Computed values

| formula | space group | case | theory | remark | defect formation energy [eV] |
|---|---|---|---|---|---|
| ordered GaP0.4As0.2Sb0.4 | No. 8 | neutral phosphorus-site vacancy (site 1 of 2), 30-atom cell, from the pure elements | MACE-MPA-0 (machine-learned potential) | - | 2.5 |
| GaAlBAs3 | No. 156 | neutral aluminum on the gallium site, 24-atom cell, from the pure elements | PBE | - | -0.2 |
| HfPt2Se6 | No. 164 | neutral platinum-site vacancy, 36-atom cell, from the pure elements | MACE-MPA-0 (machine-learned potential) | doubtful: it includes the strain energy of another functional's geometry | 2.8 |
| RhIr3O8 | Cmmm | neutral Rh-on-Ir antisite (site 2 of 2), 24-atom cell, from the pure elements | RPBE | doubtful: it includes the strain energy of another functional's geometry | -0.2 |
| ordered Ge0.75Si0.25O2 | No. 12 | neutral oxygen-site vacancy (site 3 of 3), 36-atom cell, from the pure elements | PBEsol | - | 4.5 |
| TaNbN | No. 8 | neutral native tantalum interstitial, 27-atom cell, from the pure elements | PBE | - | 9.0 |
| Cs3BrI2 | Cmmm | neutral Cs vacancy (next to 4 Br, 6 Cs and 4 I), 24-atom cell, from the pure elements | PBE+D3(BJ) | doubtful: it includes the strain energy of another functional's geometry | 4.0 |
| CaGa4O7 | No. 15 | neutral oxygen-site vacancy (site 4 of 4), 24-atom cell, from the pure elements | LDA | doubtful: it includes the strain energy of another functional's geometry | 4.9 |
| Sb2Se2Te | No. 160 | neutral tellurium-site vacancy, under +2% of biaxial strain in the (0001) plane, 35-atom cell, from the pure elements | PET-OMat-S+D3(BJ) (machine-learned potential) | - | 1.7 |
| GeSi4 | Cm | neutral Ge vacancy (site 2 of 2), 30-atom cell, Ge-rich | r2SCAN | doubtful: it includes the strain energy of another functional's geometry | 3.9 |
| ordered Ba0.5Sr0.5TiO3 | No. 8 | neutral native oxygen interstitial, 30-atom cell, from the pure elements | r2SCAN | doubtful: it includes the strain energy of another functional's geometry | 1.9 |
| IrCu2 | No. 164 | neutral nitrogen at an interstitial site, under -1.5% of biaxial strain in the (0001) plane ({111} on the underlying cubic axes), 27-atom cell, Cu-rich | SevenNet-0 (machine-learned potential) | - | 1.7 |
| Ga6P5As | No. 25 | neutral arsenic on the phosphorus site (site 3 of 3), 24-atom cell, from the pure elements | PBE | - | 0.2 |
| ordered Ga0.2Al0.8As | No. 8 | neutral hydrogen at an interstitial site, 30-atom cell, from the pure elements | PBE+D3 | doubtful: it includes the strain energy of another functional's geometry | 1.6 |
| face-centered cubic Mg | - | neutral nitrogen at an interstitial site, 27-atom cell, from the pure elements | PET-OMat-S (machine-learned potential) | - | -1.2 |
| TiNbRuMo | F-43m | neutral Ti-on-Mo antisite, 32-atom cell, from the pure elements | PET-MAD-S 1.6 (machine-learned potential) | - | -1.0 |
| ordered Hf0.2Zr0.8N | No. 87 | neutral nitrogen-site vacancy (next to 1 Hf and 5 Zr), 30-atom cell, from the pure elements | PBEsol | - | 3.5 |
| IrCu | No. 187 | neutral iridium-site vacancy, 36-atom cell, Ir-rich | PBEsol | - | 1.7 |
| ordered PtGe0.5Si0.5 | No. 51 | neutral silicon-site vacancy, 32-atom cell, from the pure elements | PBEsol | - | 1.3 |
| IrO2 | P42/mnm | neutral Ir vacancy, 24-atom cell, O-rich | MACE-MPA-0 (machine-learned potential) | - | 0.0 |
| CoNiSi4 | No. 59 | neutral silicon on the cobalt site, 24-atom cell, from the pure elements | MACE-MPA-0 (machine-learned potential) | - | 3.4 |
| ordered Hf0.75Zr0.25O2 | No. 111 | neutral native hafnium interstitial, 24-atom cell, from the pure elements | SevenNet-l3i5 (machine-learned potential) | - | 4.5 |
| Heusler LiPd2Ga | No. 225 | neutral palladium-site vacancy, 32-atom cell, from the pure elements | PBE | doubtful: it includes the strain energy of another functional's geometry | 1.2 |
| Be2YNbSi2 | No. 164 | neutral beryllium on the silicon site, 24-atom cell, from the pure elements | PET-OMat-S (machine-learned potential) | - | 1.0 |